Calculated properties

Formula  Symmetry  Case  Functional  HSE06-calculated ionization energy (IE) [eV]  HSE06 electron affinity of the most stable surface [eV]
hexagonal InGaO3  P63/mmc  (10-10) surface  HSE06, as a correction to r²SCAN+rVV10  7.31  3.96